Computed values

Within r²SCAN+rVV10, a 5-atom Ru cluster on α-cristobalite SiO2(101) with 4.9 single silanols per nm² (unreacted with the surface) (remark: this method missed its lab check; may include a change of the surface itself; rests on an intact structure that is metastable against reacting with the surface; the program warned about an electronic state) is found to have an energy of the heaped or upright form less the flat-lying form of -2.12 eV.
Within r²SCAN+rVV10, a 3-atom Ir cluster on bare TiN(100) (unreacted with the surface) (remark: this method missed its lab check) is found to have an energy of the heaped or upright form less the flat-lying form of -0.21 eV.
Sn_4/Si(100)-p(2×2), clean, asymmetric dimers (adsorption only, no surface reaction) was studied in r²SCAN+rVV10 (remark: this method missed its lab check; the flat form isn't level), where its energy of the heaped or upright form less the flat-lying form equals 1.09 eV.
Ir_4/α-Al2O3(0001) (clean surface) (adsorption only, no surface reaction) was studied in r²SCAN+rVV10 (remark: this method missed its lab check; the flat form isn't level), where its energy of the heaped or upright form less the flat-lying form equals 0.21 eV.
Within r²SCAN+rVV10, adsorbed Al cluster of size n = 4 on Ru(0001) (adsorption only, no surface reaction) (remark: this method missed its lab check; a larger cell may hold a lower, longer shape; the program warned about an electronic state) is found to have an energy of the heaped or upright form less the flat-lying form of 1.71 eV.
a supported Nb_3 cluster on a single layer of WSe2 (adsorption only, no surface reaction) was studied in r²SCAN+rVV10 (remark: this method missed its lab check), where its energy of the heaped or upright form less the flat-lying form equals 0.58 eV.
Within HSE06+D3(BJ)//r²SCAN+rVV10, a 6-atom Sn cluster on monolayer MoS2 (unreacted with the surface) (remark: the same calculation in r2SCAN+rVV10 missed its lab check) is found to have an energy of the heaped or upright form less the flat-lying form of -0.79 eV.
Within rev-vdW-DF2, a 5-atom Cu cluster on hydroxylated monoclinic HfO2(-111), with 2.3 terminal OH and 2.3 bridging OH per nm² (adsorption only, no surface reaction) (remark: the same calculation in r2SCAN+rVV10 missed its lab check; the flat form isn't level) is found to have an energy of the heaped or upright form less the flat-lying form of 0.19 eV.
Ru_2 on monolayer h-BN (adsorption only, no surface reaction) was studied in r²SCAN+rVV10 (remark: this method missed its lab check), where its energy of the heaped or upright form less the flat-lying form equals 0.16 eV.
Within PBEsol, Zn4 cluster adsorbed on clean AlN(10-10) (adsorption only, no surface reaction) (remark: the same calculation in r2SCAN+rVV10 missed its lab check) is found to have an energy of the heaped or upright form less the flat-lying form of 0.32 eV.
Within r²SCAN+rVV10, W2 cluster adsorbed on clean GaN(10-10) (adsorption only, no surface reaction) (remark: this method missed its lab check; rests on an intact structure that is metastable against reacting with the surface) is found to have an energy of the heaped or upright form less the flat-lying form of 2.39 eV.
Within r²SCAN+rVV10, Mn4 cluster adsorbed on graphene (adsorption only, no surface reaction) (remark: this method missed its lab check) is found to have an energy of the heaped or upright form less the flat-lying form of -0.46 eV.